Calculated properties

Crystal	Theory	Shortest Mo(adsorbate)–Mo(surface) bond length [Å]	Closest N(ads)–Mo(surf) contact [Å]	Maximum C–C bond distance in the adsorbate [Å]	Maximum Mo-N bond length within the adsorbate [Å]	Maximum C-N bond length within the adsorbate [Å]
Mo((CH3)3CN)(N(CH3)2)2 adsorbed on Mo(111)	rev-vdW-DF2	2.65	1.97	1.54	2.22	1.48